Computed values

compound, space group, system, functional, remark, result
La6P5S, "C2/m, #12", "(010) surface plane, t_film = 6.3 Å", optB88-vdW, -, density of states within about 0.2 eV of the Fermi level 0.547 states/eV per atom
Y3Te2Se, I4/mmm, "(110) surface, 11.8 Å film", HSE, -, density of states within about 0.2 eV of the Fermi level 0.394 states/eV per atom
Pt-Ag compound PtAg, "Pmmn, #59", -, r²SCAN, doubtful, density of states within about 0.2 eV of the Fermi level 0.386 states/eV per atom; mean Fermi velocity 8.521 10⁵ m/s
Fe-Zn-Ga compound Fe4ZnGa, "C2/m, #12", "(110) surface plane, t_film = 7.0 Å", HSE, -, density of states within about 0.2 eV of the Fermi level 0.342 states/eV per atom; spin polarisation near the Fermi level -14.30 %; largest spin moment on one atom 3.059 μB
scandium iron phosphide ScFe4P2, "P4_2/mnm, #136", "(001) surface plane, t_film = 5.3 Å", GGA-PBEsol, -, density of states within about 0.2 eV of the Fermi level 1.027 states/eV per atom; spin polarisation near the Fermi level -21.63 %; largest spin moment on one atom 2.024 μB
Ti-Ta-Sn compound Ti2TaSn, "P4/mmm, #123", "(110) surface plane, t_film = 9.6 Å", LDA, -, density of states within about 0.2 eV of the Fermi level 1.137 states/eV per atom
Sc4PdAg3, P4/mmm, "(110) surface, 7.1 Å film", HSE, -, density of states within about 0.2 eV of the Fermi level 0.741 states/eV per atom
CoNiCu2, P-6m2, "(11-20) surface, 4.9 Å film", HISS, "doubtful: the cells may be in different spin or electronic states, so their differences needn't come from the stated change", density of states within about 0.2 eV of the Fermi level 0.330 states/eV per atom; spin polarisation near the Fermi level -6.49 %; largest spin moment on one atom 1.966 μB
Sc-Co-Ag compound Sc5CoAg4, "P4/mmm, #123", -, GGA-PBEsol, -, density of states within about 0.2 eV of the Fermi level 0.861 states/eV per atom; spin polarisation near the Fermi level -1.96 %; largest spin moment on one atom 0.742 μB
Y-Sc compound YSc4, "I4/mmm, #139", "(110) surface plane, t_film = 4.7 Å", r2SCAN+SOC, -, density of states within about 0.2 eV of the Fermi level 2.979 states/eV per atom
Mn-Co-Ni compound Mn4Co3Ni, "P4/mmm, #123", "(110) surface plane, t_film = 8.0 Å", GGA-PBEsol, -, density of states within about 0.2 eV of the Fermi level 1.107 states/eV per atom; largest spin moment on one atom 3.473 μB
In5Te2SeS2, R-3m, -, r²SCAN, doubtful, density of states within about 0.2 eV of the Fermi level 0.352 states/eV per atom
calcium yttrium sulfide CaYS2, "P4/mmm, #123", -, r²SCAN, -, density of states within about 0.2 eV of the Fermi level 0.278 states/eV per atom; mean Fermi velocity 8.148 10⁵ m/s
Pt-Ni compound PtNi2, "I4_1/amd, #141", "(001) surface plane, t_film = 11.0 Å", GGA-PBEsol, -, density of states within about 0.2 eV of the Fermi level 1.509 states/eV per atom; spin polarisation near the Fermi level -62.58 %; largest spin moment on one atom 0.799 μB
Y5SiSe4, "I4/m, #87", "(100) surface plane, t_film = 9.0 Å", MS1, -, density of states within about 0.2 eV of the Fermi level 0.421 states/eV per atom
Hf4ZrC5, I4/m, -, GGA-PBEsol, -, density of states within about 0.2 eV of the Fermi level 0.138 states/eV per atom; shear modulus (Hill average) 188.5 GPa; Young's modulus (Hill average) 450.6 GPa; elastic constant C11 519.5 GPa; elastic constant C12 114.9 GPa; elastic constant C13 104.9 GPa